DFT results

MACE-MPA-0 (machine-learned potential) predicts that Mo3B4 [Immm] has an average volume per atom of 10 Å³ per atom.